Computed values

[HSE06] 4H-SiC (space group P63mc), P on C's site next to interstitial H, on the quasi-cubic site of C, net spin 1 μB at charge +1 and 0 μB at charge 0, in a metastable form at charge +1 (remark: one charge is never the lowest (negative U)): configuration coordinate displacement ΔQ for the +1/0 transition = 0.96 amu^½ Å, maximum atomic displacement between charge states +1 and 0 = 0.19 Å
[HISS] wurtzite aluminum nitride, pair made of Zn on the Al site and interstitial H, spin state with total moment 0 μB for defect charge 0 and 1 μB for defect charge -1, metastable form of the defect at charge 0 (remark: one charge is never the lowest (negative U)): configuration coordinate displacement ΔQ for the 0/-1 transition = 4.96 amu^½ Å, maximum atomic displacement between charge states 0 and -1 = 2.08 Å
[HISS] monoclinic ZrO2 (space group P21/c), Cu on Zr's site, net spin 0 μB at charge -1 and 1 μB at charge -2 (remark: the spin is unsure): configuration coordinate displacement ΔQ for the -1/-2 transition = 2.18 amu^½ Å, maximum atomic displacement between charge states -1 and -2 = 0.17 Å
[r2SCAN] α-aluminium oxide, interstitial Cu, spin state with total moment 1 μB for defect charge 0 and 0 μB for defect charge -1, metastable form of the defect at charge -1 (remark: one charge is never the lowest (negative U)): configuration coordinate displacement ΔQ for the 0/-1 transition = 3.82 amu^½ Å, maximum atomic displacement between charge states 0 and -1 = 0.50 Å
[r2SCAN] wurtzite GaN (space group P63mc), interstitial Ta, net spin 1 μB at charge +4 and 0 μB at charge +3, in a metastable form at charge +4 (remark: the same atoms are lower as another defect; an unsure charge correction): configuration coordinate displacement ΔQ for the +4/+3 transition = 2.52 amu^½ Å, maximum atomic displacement between charge states +4 and +3 = 0.14 Å
[r2SCAN] monoclinic HfO2 (space group P21/c), C on O's site next to a vacancy of O, on the O site with 4 Hf neighbours at a mean 2.20 Å and the O site with 3 Hf neighbours at a mean 2.08 Å, net spin 0 μB at charge 0 and 1 μB at charge -1: configuration coordinate displacement ΔQ for the 0/-1 transition = 3.29 amu^½ Å, maximum atomic displacement between charge states 0 and -1 = 0.16 Å
[r2SCAN] diamond cubic Si (space group Fd-3m), Au on Si's site next to interstitial Mn, net spin 4 μB at charge 0 and 5 μB at charge -1: configuration coordinate displacement ΔQ for the 0/-1 transition = 1.34 amu^½ Å, maximum atomic displacement between charge states 0 and -1 = 0.07 Å